Task: estimate the mBEEF result for L12 PtPd$_3$.
Answer: volume per atom 14.6 Å3/atom

Task: estimate the r2SCAN result for SrN$_3$I (P2$_1$/m).
Answer: enthalpy of formation -0.74 eV/atom

Task: estimate the TM result for ScCoC$_2$ (Amm2).
Answer: volume per atom 10.3 Å3/atom

Task: estimate the MS2 result for CsKBrI (R3m) (uniaxially strained by -1% along [0001]).
Answer: strain energy 0.172 meV per atom and σ$_{uniaxial}$ (tensile > 0) -0.096 GPa

Q: What does PBE0 give for MgPb$_3$Sn$_2$Se$_6$ (C2/m) (at a pressure of 4 GPa) (remark: doubtful: the k-mesh, or the interpolation on it, may be too coarse)?
A: The calculated direct gap E$_g$,dir is 0.733 eV.

Q: What does BEEF-vdW give for In$_2$Ga$_3$BSb$_6$ (Pmm2)?
A: The DOS near E$_F$ (about ±0.4 eV) is 0.089 states/eV per atom.

Q: What does PET-OMat-S (machine-learned potential) give for In$_4$Al$_3$As$_2$Sb$_5$ (R3m)?
A: The wavenumber of the lowest-lying optical phonon at the Brillouin zone centre (negative if imaginary) is 22.26 cm-1.

Task: estimate the PBEsol result for HfCoCuAl (Pmm2).
Answer: mass per unit volume 9.633 g/cm^3, mean NN distance 2.461 Å, a-axis lattice constant 2.804 Å, b 3.753 Å, unit cell dimension c 5.373 Å and average distance from the Hf site to its 12 nearest neighbors 2.779 Å

Q: What does v2-sregTM give for Ti3S4Te2 (P3m1)?
A: The DOS near E$_F$ (about ±0.2 eV) is 0.381 states/eV per atom.

Task: estimate the PBEsol result for IrSbAs (P2$_1$/c).
Answer: enthalpy of formation -0.47 eV/atom

Task: estimate the CHGNet 0.3.0 (machine-learned potential) result for Fe5NiGa2 (I4/mmm) (-2% biaxial strain in the (100) plane).
Answer: volume per atom 11.6 Å3/atom

Q: What does r2SCAN give for CaSe$_3$ (Aea2)?
A: The mass per unit volume is 4.370 g/cm^3, the mean NN distance is 2.534 Å, the a-axis lattice constant is 7.034 Å, the b is 8.198 Å, the unit cell dimension c is 7.301 Å and the average distance from the Se site to its first coordination shell is 2.362 Å.

Q: What does r2SCAN give for Mg$_4$CuZn (I422)?
A: The mass per unit volume is 3.380 g/cm^3, the mean NN distance is 2.709 Å and the average distance from the Zn site to its 10 nearest neighbors is 2.733 Å.

Q: What does PBEsol give for Hf$_2$ZrC (C2/m)?
A: The DOS near E$_F$ (about ±0.4 eV) is 0.829 states/eV per atom, the Γ-point frequency of the computational cell's topmost phonon branch is 605.0 cm-1 and the alloy formation enthalpy from the Immm parent compounds Zr$_3$C and Hf$_3$C is 8.374 meV per atom.

Task: estimate the M08-SO result for AlGa$_2$NAs$_2$ (Imm2) (uniaxially strained by +1.5% along [100]).
Answer: calculated direct gap E$_g$,dir 2.659 eV

Task: estimate the PBEsol result for Li$_2$IrIn (F$\bar{4}$3m).
Answer: DOS near E$_F$ (about ±0.2 eV) 0.312 states/eV per atom, average Fermi velocity 7.959 10⁵ m/s, directionally averaged bare plasma frequency 6.049 eV and orientation-averaged ρλ product 11.38 10⁻¹⁶ Ω m²